We ran r2SCAN+rVV10 on rev-vdW-DF2 geometries on an ordered monolayer of C6H6O (R-OH → RO* + ½ H2, R = phenyl) on bare W(110) surface (2-molecule cell, 4.72 molecules/nm²) (remark: not checked against measurements; a ring has leant over, and binds through its carbons) and found that its reaction energy per molecule relative to the uncoated surface and gas-phase molecules (negative = favorable) is -2.29 eV.

When the aqueous [SiH2(OH)(BH3)]⁻ → [BH4]⁻ conversion by NH2OH with release of SiH2(OH)(ONH2) (1 M in pure H2O, no dissociation, no explicit solvent waters) is calculated with LC-ωPBE-D3(BJ)/SMD//B3LYP-D4 (remark: checked against only a few measurements; continuum solvation is poor at so high a charge), the free energy of reaction ΔGr (T = 25 °C) is -80.6 kJ/mol.

We ran PBE0-D3(BJ)/SMD//B3LYP-D4 on the aqueous cleavage of the Si-O bond of SiF-O at a bridgehead of the cage Si(OSiH2O)3SiH (a cluster model of SiO2) by HF with H3O⁺ (extra explicit H2O: 3, etchant: 1 mol/L, preassociated, mechanism: associative) (remark: this method missed its lab check; in ωB97M-V/SMD it lies below a neighboring minimum, so is no barrier from that side) and found that its relative free energy of the second transition structure (H transfer) at 25 °C, with the sum of the isolated reactants set to zero is 53.2 kJ/mol and its free energy at 25 °C of the third activated complex (cleavage of the Si-O bond) with the separated reactants taken as zero is 55.0 kJ/mol.

When Tm:Hf0.5Zr0.5O2 in the antipolar Pbca phase, 12.5 cation% Tm, with compensating V_O on 3.12% of O sites (fully relaxed Hf14Zr14Tm4O62 supercell, one special quasi-random structure) is calculated with DFT-PBEsol (remark: not checked against measurements), the shortest pseudocubic lattice parameter is 5.049 Å, the pseudocubic lattice parameter bpc, with apc ≤ bpc ≤ cpc is 5.112 Å and the longest cell edge in the pseudocubic setting is 5.244 Å.

We ran harmonic transition-state theory on r2SCAN+rVV10//rev-vdW-DF2 on the reaction Ru(cymene)(tmm)* → Ru(cyclo[C(CH(CH3)2)CHCHC(CH2)CHCH])(tmm)* + H* on Ru(0001) precovered with 7.5 CO per nm² (1.59 nm² cell, cymene: p-cymene, tmm: trimethylenemethane) (remark: the same calculation in rev-vdW-DF2 missed its lab check on clean surfaces' barriers; any barrier to entering the layer is left out; may be too fast, as any rise to the separated fragments isn't counted) and found that its log10 of the reactive sticking probability at 300 °C, assuming no blocking by the layer is 0.0.

We ran RPBE at r2SCAN's lattice on the (S_O–Na_Zn) defect complex in ZnO (defect charge +3, near-Cs geometry, strictly C1) (remark: further local modes may be missing) and found that its average S–O bond length over 2 bonds to the defect S is 1.640 Å.

When the (V_O–Nb_Zr) defect complex in monoclinic ZrO2 (P21/c, monoclinic) (charge state +2, total spin 1/2, O site with CN = 3 (avg. O–Zr 2.09 Å), point group ≈ C1) is calculated with DFT-HSE06, the net unpaired spin on all niobium atoms combined is 0.69 electrons, the net unpaired spin on all oxygen atoms combined is 0.22 electrons and the net unpaired spin on all zirconium atoms combined is 0.09 electrons.

When the reaction of HF with Si(OH)F2–OSiH3 (model compound for SiO2) that cleaves the Si–O linkage in aqueous solution (plus 4 explicit H2O, etchant conc. 1 M, proceeding associatively) is calculated with ωB97M-V/SMD//B3LYP-D4 (remark: this method missed its lab check), the free energy of activation ΔG_act (25 °C, max. rise from reactants or any prior minimum) is 37.6 kJ/mol, the log10 of the Eyring rate constant per bond (s⁻¹) at 25 °C and 1 M etchant is 6.2 and the dilute-limit log k at 25 °C (k = second-order Eyring rate constant per bond in M⁻¹ s⁻¹) is 6.2.

When the reaction Sn* + 4 F* + 4 NH3(g) → Sn vacancy + Sn(NH2)4(g) + 4 HF(g) at a top Sn atom (originally bonded to 6 F) on (001)-oriented SnF4 surface (1.65 nm^2 surface supercell) is calculated with ωB97M-V//r2SCAN+rVV10 (remark: r2SCAN+rVV10 missed its lab check on which materials etch), the overall reaction energy per atom removed is 6.33 eV.

We ran DFT-r2SCAN on an O dangling bond (backed by one Ge) with F in place of the O near the interface of GeO2 on Ge(001) (model 2) (z = 4.3 Å into amorphous GeO2, with z = 0 at interface 2) (remark: one site in one model; shallow levels aren't counted) and found that its most stable charge state over the full Ge bandgap is 0.00 e.

We ran LAK on r2SCAN geometries on a Ga atom (bonded to 4 O at 1.84 to 1.88 Å) (the lower in coupling of 2 such) in amorphous InGaO_x (In/Ga = 1/2) (quenched sample no. 8, free of defects) (remark: such values missed their lab check; a learned potential made the glass) and found that its quadrupole interaction constant C_Q of the ⁷¹Ga nucleus is -8.4 MHz.

When the reaction HfH(cyclo[CCHCHCHCH])Cp(NH)* → Hf(cyclo[CCHCHCHCH])Cp(NH)* + H* on Hf/N-terminated HfN(100) is calculated with optB88-vdW//rev-vdW-DF2 (remark: the same calculation in rev-vdW-DF2 missed its lab check), the activation energy (Ea) relative to the adsorbed reactant state is 0.68 eV.

We ran LAK on r2SCAN geometries on an O atom (bonded to 3 In and 1 Zn; 3.47 Å from the defect) at an O vacancy (charge 0; the missing O was bonded to 1 Ga and 3 Zn; nearest metals Zn at 1.2 Å, Ga at 1.9 Å, Zn at 2.3 Å, Zn at 2.6 Å and Zn at 3.6 Å) in amorphous oxide with a metal composition of In:Ga:Zn = 2:1:2 (remark: such values missed their lab check; a learned potential made the glass) and found that its ¹⁷O C_Q is -1.79 MHz.

We ran DFT-HSE06 on a Pt_Ge center in Ge (at the measured lattice, charge +1, spin 1/2, about C3v symmetry, nucleus: Ge with 4 Ge at 2.45 Å, 7.97 Å from the atom with the most spin, mean of 3 alike) (remark: sensitive to the k-mesh) and found that its Voronoi spin population of the atom is 0.012 electrons, its local s-channel spin population (PAW-sphere projection) is 0.002 electrons and its p-orbital spin population in the atom's PAW sphere is 0.005 electrons.

We ran DFT-r2SCAN on cubic NbN (Fm-3m, cubic) (relaxed (110)[1-10] shear, constant hydrostatic P = 4 GPa, stress and strain measured from the pressurized state) (remark: not checked against measurements; in r2SCAN the structure is unstable, or nearly so, even before it's strained; earlier instabilities weren't tested) and found that its ideal shear strength (first maximum of the true stress) is 27.9 GPa and its engineering shear strain at peak shear stress is 17.5 %.

When a Ca_Mg center in cubic ordered Mg0.125Zn0.875Se (F-43m, cubic) (ordered phase of the alloy, optimal growth conditions for incorporation, chemical potentials of -4.59 eV (Ca) and -2.91 eV (Mg) relative to their elemental references) is calculated with r2SCAN with HSE06 band edges (remark: not checked against measurements), the formation energy at the VBM for charge state +2 is 1.65 eV, the formation energy at the VBM for charge state 0 is 1.31 eV and the defect formation enthalpy with the Fermi energy at midgap is 1.31 eV.

We ran rev-vdW-DF2 on O adatom on the Al-terminated (10-11) surface of Ni2Al3 (remark: this method missed its lab check) and found that its ΔEf [H2O(g)/H2(g) reference] is -2.18 eV.

When the reaction RhCp(CO)2* → Rh(CO)2* + (Cp)* on Rh(211) precovered with 11.2 H per nm² (cell cross-section 1.78 nm^2) is calculated with harmonic transition-state theory on rev-vdW-DF2 (remark: this method missed its lab check on clean surfaces' barriers; only an estimate, as no saddle converged; may be too fast, as any rise to the separated fragments isn't counted), the log10 of the reactive sticking probability at 300 °C, assuming no blocking by the layer is 0.0.

We ran rev-vdW-DF2//r2SCAN+rVV10 on the reaction O-Si(SiCl3)Cl2* + tBuOH → O-Si(SiCl3)Cl(OtBu)* + HCl (co-reactant's ligand exchange; following O-H* + Si2Cl6 → O-Si(SiCl3)Cl2* + HCl; the grafted Si is bonded to one O of the surface; SiCl3 = trichlorosilyl) on α-cristobalite SiO2(101) with 4.9 single silanols per nm² (1.63 nm² cell) (remark: r2SCAN+rVV10 missed its lab check on barriers; a higher saddle may lie on the way) and found that its energy barrier relative to the adsorbed reactants is 0.67 eV, its TS energy relative to isolated reactants is -0.15 eV, its back-reaction barrier from the surface-bound products is 0.63 eV and its overall kinetic barrier (largest E_later − E_earlier over all pairs of states, counting desorption) is 0.67 eV.

When hexagonal Ti3SiC2 (P63/mmc, hexagonal) is calculated with PBEsol on rescaled r2SCAN geometries, the formation energy is -0.92 eV/atom.

When vanadium replacing La in A-type La2O3 (spin magnetic moments of 1 and 2 μB in charge states +1 and 0, respectively) is calculated with HISS (remark: such barriers missed their lab check, and real ones can be far lower), the classical electron capture barrier at charge +1 from the configuration coordinate diagram is 0.23 eV and the ΔEb for e⁻ capture (Marcus), initial charge state +1 is 0.22 eV.

When Ga on Hf's site next to Ta on Hf's site in HfZrO4 (Pc) (polar orthorhombic phase, Hf and Zr in alternate (001) planes, charge -2, atom: Ga with 5 O at 1.99 to 2.47 Å, part of the defect) is calculated with HSE06 ΔSCF on r2SCAN geometries (remark: such values missed their lab check, which had only other elements), the Ga 2p XPS chemical shift vs. Ga on the Hf site (q = -1) is -2.00 eV.

We ran r2SCAN+rVV10 on atomic N adsorbed on bare tetragonal W2N(001), of the β-Mo2N type (adsorbate surface density 0.68 × 10¹⁸ m⁻²) (remark: the surface is metastable, as it has a lower form) and found that its d_min(N_ads-W_surf) is 1.96 Å.

When an O atom (bonded to 4 Zn; 3.51 Å from the defect) at an O vacancy holding one H (charge +1; as H on metal; the missing O was bonded to 1 In and 3 Zn; nearest metals In at 2.0 Å, Zn at 2.1 Å, Zn at 2.3 Å, Zn at 3.1 Å and Zn at 3.2 Å) in amorphous In-Zn oxide (In:Zn = 1:5) is calculated with LAK on r2SCAN geometries (remark: such values missed their lab check; a learned potential made the glass), the ¹⁷O C_Q is -2.81 MHz.